Simulation summary

tetragonal FeAl₂ (space group I4/mmm, No. 139), in the unit cell of RuAl₂ by LDA (VWN)+SOC (remark: doubtful) => near-Fermi-level density of states (DOS, window half-width ≈ 0.2 eV) 0.243 states/eV per atom
tetragonal Cu₂BC₂ (space group I4/mmm, No. 139) by PBEsol => near-Fermi-level density of states (DOS, window half-width ≈ 0.2 eV) 0.336 states/eV per atom
cubic SnGe (space group F-43m, No. 216) by rev-vdW-DF2 => near-Fermi-level density of states (DOS, window half-width ≈ 0.2 eV) 0.060 states/eV per atom
AlAg (space group P4/mmm) by PBEsol => near-Fermi-level density of states (DOS, window half-width ≈ 0.2 eV) 0.367 states/eV per atom
cubic La₂CoSnO₆ (space group Fm-3m, No. 225), at 2.5 GPa by LDA => near-Fermi-level density of states (DOS, window half-width ≈ 0.2 eV) 0.155 states/eV per atom, maximum atom-resolved spin moment 0.000 μB
TaHfSi (space group P3212) by AM05 => near-Fermi-level density of states (DOS, window half-width ≈ 0.2 eV) 0.676 states/eV per atom
tetragonal La₂TiScO₆ (space group P4/mmm, No. 123) by MS2 => near-Fermi-level density of states (DOS, window half-width ≈ 0.2 eV) 0.390 states/eV per atom
cubic LiRuIn₂ (space group Fm-3m, No. 225), ε_biax = +3% in the (110) plane by WC => near-Fermi-level density of states (DOS, window half-width ≈ 0.2 eV) 0.511 states/eV per atom, average vF 6.232 10⁵ m/s